Simulation summary

C5H10BrN3O (P-1, No. 2) by hybrid DFT (HSE06) → calculated least direct gap 3.48 eV, calculated band gap with spin-orbit coupling 3.48 eV
Cu2InIrO6 (C2/c, No. 15) by DFT (r2SCAN) → nearest neighbours (Cu–O) 1.89 Å, nearest neighbours (Ir–O) 1.89 Å, nearest neighbours (In–O) 2.15 Å